Simulation summary

Calculations on the reaction Hf(NEtMe)4 → HfC12H32N4(H)* (in which the surface's O-H bond parts, with what it took from the surface in brackets; Hf(NEtMe)4 = tetrakis(ethylmethylamido)hafnium) at a full inhibitor layer of ethanol (bound by EtOH + OH* → C2H5O* + H2O; 5.9 per nm²), less one molecule per cell, on amorphous HfO2 surface bearing 6.7 OH groups per nm² (1.19 nm² cell) with HSE06-D3(BJ)//r2SCAN+rVV10 (remark: not checked against measurements; an unconfirmed saddle; crowded by its periodic images; one patch of a glass that a learned potential made) yield an ETS − EIS, with the adsorbed state as initial state (IS) of 0.76 eV.